r²SCAN with HSE06 band edges predicts that interstitial F (F_{i}) in silver hexafluoroantimonate(V) (AgSbF6) [Ia-3] (growth conditions most conducive to defect formation) (remark: further charges may be stable; From another starting structure this defect rearranged the whole cell, so a lower form exists, its energies are upper limits, and its levels may be wrong) has an energy of defect formation with the Fermi level at the gap centre of 0.37 eV.